1. TaNO (I41md, tetragonal), -0.75% biaxial strain in the (001) plane: GGA-PBEsol (remark: doubtful: two programs disagree under PBEsol) birefringence n_∥ − n_⊥ relative to the optic axis -0.102
2. SrPbCl4 (P4/mmm, tetragonal): GGA-PBEsol (remark: doubtful: two programs disagree under PBEsol) birefringence n_∥ − n_⊥ relative to the optic axis -0.035
3. Sc2BiAsO6 (R3m, rhombohedral): GGA-PBEsol (remark: doubtful: two programs disagree under PBEsol) birefringence n_∥ − n_⊥ relative to the optic axis -0.094
4. BaSrF4 (P4/nmm), 2 + 2 superlattice: GGA-PBEsol birefringence n_∥ − n_⊥ relative to the optic axis 0.002
5. YPdP (F-43m, cubic): EV93 birefringence n_∥ − n_⊥ relative to the optic axis 0.000
6. MgGeN2 (I-42d, tetragonal): GGA-PBEsol birefringence n_∥ − n_⊥ relative to the optic axis 0.091
7. ScRhZn4 (F-43m, cubic): GGA-PBEsol birefringence n_∥ − n_⊥ relative to the optic axis 0.000
8. Rb3ReO4 (I-42m, tetragonal), on the lattice of Cs3ReO4: r²SCAN (remark: doubtful: two programs disagree under PBEsol) birefringence n_∥ − n_⊥ relative to the optic axis -0.036
9. Li2TlI3 (P-4m2, tetragonal): GGA-PBEsol (remark: doubtful: two programs disagree under PBEsol) birefringence n_∥ − n_⊥ relative to the optic axis -0.094
10. Bi2ScAlO6 (R3, rhombohedral): GGA-PBEsol birefringence n_∥ − n_⊥ relative to the optic axis -0.072
11. MgWO4 (I41/a): r²SCAN (remark: doubtful: two programs disagree under PBEsol) birefringence n_∥ − n_⊥ relative to the optic axis 0.009
12. SrNbNO2 (P4mm, tetragonal): GGA-PBEsol (remark: doubtful: two programs disagree under PBEsol) birefringence n_∥ − n_⊥ relative to the optic axis 0.101
13. MgGa2GeN4 (I-42m, tetragonal): GGA-PBEsol (remark: doubtful: two programs disagree under PBEsol) birefringence n_∥ − n_⊥ relative to the optic axis 0.034
14. RaMgPH (P3m1, trigonal), +1% biaxial strain in the (0001) plane, other dimensions held: r²SCAN (remark: doubtful: two programs disagree under PBEsol) birefringence n_∥ − n_⊥ relative to the optic axis -0.083
15. LiLa2CuO2Te2 (P-4m2, tetragonal): r²SCAN (remark: doubtful: two programs disagree under PBEsol) birefringence n_∥ − n_⊥ relative to the optic axis -0.119
16. cubic CaGeO3 perovskite: GGA-PBEsol birefringence n_∥ − n_⊥ relative to the optic axis 0.000
17. rock-salt PbTe (Fm-3m): DFT-LDA birefringence n_∥ − n_⊥ relative to the optic axis 0.000
18. Rb4H3Cl (Pm-3m, cubic): GGA-PBEsol birefringence n_∥ − n_⊥ relative to the optic axis 0.000
19. NaRa2O6Br (Fm-3m, cubic): DFT-LDA birefringence n_∥ − n_⊥ relative to the optic axis 0.000
20. Ca2MoSeO8 (I-4): GGA-PBEsol birefringence n_∥ − n_⊥ relative to the optic axis -0.026
21. MgZnGe2O6 (R3): GGA-PBEsol birefringence n_∥ − n_⊥ relative to the optic axis -0.064
22. Mg2BeP2 (P3m1, trigonal): GGA-PBEsol (remark: doubtful: two programs disagree under PBEsol) birefringence n_∥ − n_⊥ relative to the optic axis 0.178
23. YScO2S (P4mm): r²SCAN birefringence n_∥ − n_⊥ relative to the optic axis -0.018
24. Au3As (Pm-3m, cubic): r²SCAN birefringence n_∥ − n_⊥ relative to the optic axis 0.000
25. Hg3PbSe4 (P-43m, cubic): GAM birefringence n_∥ − n_⊥ relative to the optic axis 0.000
26. LaGe2TaO8 (I-4m2): GGA-PBEsol birefringence n_∥ − n_⊥ relative to the optic axis 0.127
27. HgSnF6 (R-3, rhombohedral): GGA-PBEsol (remark: doubtful: two programs disagree under PBEsol) birefringence n_∥ − n_⊥ relative to the optic axis 0.035
28. RbSrCaO6I (R3, rhombohedral): r²SCAN (remark: doubtful: two programs disagree under PBEsol) birefringence n_∥ − n_⊥ relative to the optic axis 0.026
29. SrSb2Sc2O7 (R32): GGA-PBEsol (remark: doubtful: two programs disagree under PBEsol) birefringence n_∥ − n_⊥ relative to the optic axis -0.125
30. Mg4Te3Se (Pm-3m): r²SCAN birefringence n_∥ − n_⊥ relative to the optic axis 0.000
31. SnPbHf2O6 (R3m, rhombohedral): r²SCAN (remark: doubtful: two programs disagree under PBEsol) birefringence n_∥ − n_⊥ relative to the optic axis -0.065
32. LaYV2O8 (I-4m2, tetragonal): GGA-PBEsol birefringence n_∥ − n_⊥ relative to the optic axis 0.217